At the r2SCAN meta-GGA level, CaLa₂In (P4/mmm) shows a V/N of 34.4 Å³/atom.
According to TPSS, L11 PtCu (under 9 GPa) has a V/N of 13.1 Å³/atom.
At the DFT-LDA level, Na₂SnGeCl₆ (R3) (uniaxially strained by -1% along [11̄00]) shows a V/N of 25.1 Å³/atom.
According to HSE06 hybrid DFT, Ni₂SnO₄ (Fd3̄m) (remark: not the ground state) has a V/N of 11.1 Å³/atom.